## reaction Ru(C6H6)(chd)(g) + 5 CH3CH(CH3)OH(g) → Ru(s) + 5 CH3C(CH3)O(g) + 6 C2H4(g), chd: 1,3-cyclohexadiene
CCSD(T) with measured sublimation enthalpies results
ΔrH(298 K): 3.67 eV

## reaction MoI4(g) + 1/2 Si2H6(g) → Mo(s) + SiI4(g) + 3/2 H2(g)
ωB97M-V with measured sublimation enthalpies results
remark: this method missed its lab check
ΔrH(298 K): -2.95 eV